Computed values

(01-12)-oriented intermetallic Sm2Co15Ga2 surface in R-3m by DFT-r2SCAN → surface energy 1.95 J/m²
AgCu2SbSe4 in I-42m by DFT-HSE06 → calculated smallest direct band-gap energy E_g,dir 0.45 eV, calculated electronic band gap E_g with SOC included 0.39 eV, mass density 5.71 g/cc, E_hull (compound itself excluded from the hull) -2 meV per atom
Ta2V3Os in R-3m, (21-31) surface by DFT-r2SCAN → WF 3.89 eV
L12 Cu3Al in Pm-3m, Be(i) by DFT-r2SCAN → volume occupied by a single inserted Be atom 12.2 Å3, ΔM_tot of the cell on adding one Be atom 0.00 μ_B
(100)-oriented fluorite-type AuGa2 surface by RPBE (remark: relaxed again to a volume 9% larger than its try's) → DFT (RPBE) adsorption energy for H* 0.33 eV
lithium hafnium tungsten oxide Li2HfWO6 in R3 by DFT-r2SCAN → calculated E_g 3.62 eV
Nb2Mo2AlC3 in P63/mmc by DFT (LDA) → bulk modulus B_0 249 GPa
Sr2B2O5 (strontium pyroborate) in P2_1/c by GLLB-SC → calculated ΔE_g (smallest vertical gap minus band gap, GLLB-SC) 0.00 eV
(001)-oriented ZrCoBC surface in P4/nmm by DFT-r2SCAN → surface energy 1.95 J/m²
(110)-oriented srilankite ZrTi2O6 surface by DFT-r2SCAN → surface energy 1.12 J/m²
Cu2ZnGeTe2S2 in Pmn2_1 by HSEsol → volume per atom 22.1 A^3/atom
ordered Ba0.5Sr0.5I2 in Imma by r2SCAN+rVV10 → mass density 4.21 g/cc, E_hull (compound itself excluded from the hull) 69 meV per atom, cohesive energy E_c 3.62 eV/atom
Pb7ScTi8O24 in P4mm by DFT-r2SCAN → formation energy -2.64 eV/atom
KGeO(AsO4) in Cmce by DFT-r2SCAN → magnetization M 0.00 μB/atom
Gd3ScTa12O36 in Cm, (130) surface by DFT-r2SCAN → surface energy 1.34 J/m²
zirconium platinum silicide Zr2PtSi2 in C2/m by DFT-r2SCAN → volume per atom 17.1 A^3/atom